amorphous GeO2, interstitial C | HSE06 hybrid DFT (remark: this method missed its lab check; a learned potential made the glass; often inside a band) | spread (1σ) across sites of the vertical defect level above Ev for charge +1 to +2: 0.07 eV
a-Zr18.18Al18.18O63.64, substitutional Cr impurity at the Al site | HSE06 hybrid DFT (remark: this method missed its lab check; a learned potential made the glass) | spread (1σ) across sites of the vertical defect level above Ev for charge +2 to +1: 0.22 eV | spread (1σ) across sites of the vertical defect level above Ev for charge +1 to 0: 0.39 eV | spread (1σ) across sites of the vertical defect level above Ev for charge 0 to +1: 0.36 eV | spread (1σ) across sites of the vertical defect level above Ev for charge 0 to -1: 0.38 eV | spread (1σ) across sites of the vertical defect level above Ev for charge -1 to 0: 0.36 eV
amorphous Si4O5N2, Si on O's site | HSE06 hybrid DFT (remark: this method missed its lab check in oxides; a learned potential made the glass; HSE06 spreads holes too much in silica; often inside a band) | spread (1σ) across sites of the vertical defect level above Ev for charge +1 to +2: 0.37 eV | spread (1σ) across sites of the vertical defect level above Ev for charge 0 to -1: 0.47 eV | spread (1σ) across sites of the vertical defect level above Ev for charge -1 to -2: 0.52 eV
a-Hf16.67Si16.67O66.67, interstitial Au | HSE06 hybrid DFT (remark: this method missed its lab check; a learned potential made the glass; often inside a band) | spread (1σ) across sites of the vertical defect level above Ev for charge +1 to +2: 0.12 eV